Simulation summary

Crystal & Space group & Functional & Result \\
\hline
Rb$_2$CeUN$_4$ & P2/m & DFT-r2SCAN & m$_h$* at 18° from [10$\bar{1}$] 0.50 m₀; hole mass along the b-axis 3.3 m₀; m$_h$* at 11° from [101] 4.7 m₀ \\
K$_2$TlTiCl$_6$ & P$\bar{1}$ & r²SCAN+U+rVV10 & hole effective mass along [1$\bar{1}$$\bar{1}$] 3.3 m₀; hole effective mass along [1$\bar{1}$1] 3.6 m₀ \\
PbPt(SO4)2 & C2/m & DFT-r2SCAN & hole mass along the b-axis 1.5 m₀; m$_h$* (∥ c) 6.2 m₀ \\
Cu2MgSnTe4 & Pmn21 & r²SCAN+rVV10 & m*$_h$,a 0.50 m₀; hole mass along the b-axis 0.95 m₀; m$_h$* (∥ c) 1.2 m₀ \\
ScTaRh$_2$Bi$_2$ & Pmn2$_1$ & DFT-r2SCAN & m*$_h$,a 0.29 m₀; m$_h$* (∥ c) 0.62 m₀; hole mass along the b-axis 20 m₀ \\
Na$_5$CuAs$_2$ & P6$_3$/mmc & DFT-r2SCAN & hole effective mass in the ab plane 1.6 m₀; m$_h$* (∥ c) 2.0 m₀ \\
KSrPrBr$_6$ & P$\bar{3}$1c & r²SCAN+rVV10 & hole effective mass in the ab plane 8.9 m₀; m$_h$* (∥ c) 1.2 m₀ \\
Fr$_2$RbTaPo$_4$ & I$\bar{4}$2m & r²SCAN+rVV10 & hole effective mass in the ab plane 0.94 m₀; m$_h$* (∥ c) 1.2 m₀ \\
CuBrCl & Cm & r²SCAN+rVV10 & m$_h$* (∥ c) 1.6 m₀; hole mass along the b-axis 2.1 m₀ \\
C$_{16}$H$_{14}$CdN$_6$ & P2$_1$/c & r²SCAN+rVV10 & effective mass of holes at 3° to the ab-plane normal 5.1 m₀; hole mass along the b-axis 27 m₀; valence-band hole effective mass at an angle of 3° to a 30 m₀ \\
YZnInSe$_3$ & Cmcm & r²SCAN+rVV10 & m$_h$* (∥ c) 0.62 m₀; m*$_h$,a 0.79 m₀; hole mass along the b-axis 1.2 m₀ \\
Li$_2$CaP$_2$O$_7$ & R32 & DFT-r2SCAN & hole effective mass in the ab plane 10 m₀; m$_h$* (∥ c) 1.4 m₀ \\
Cs$_2$TiBr$_2$F$_4$ & I4/mmm & r²SCAN+rVV10 & hole effective mass in the ab plane 4.0 m₀; m$_h$* (∥ c) 0.52 m₀ \\
Fe$_2$PdBr$_8$ & C2/m & r²SCAN+U+rVV10 & effective hole mass along a direction tilted 28° from the c axis 6.5 m₀; m$_h$* at 2° from [101] 39 m₀ \\
NaLiPdF6 & P42nm & DFT-r2SCAN & hole effective mass in the ab plane 5.3 m₀ \\
KNiPaS$_4$ & P$\bar{1}$ & DFT-r2SCAN & hole effective mass at 14° from the b axis 1.3 m₀; valence-band hole effective mass at an angle of 24° to a 4.4 m₀ \\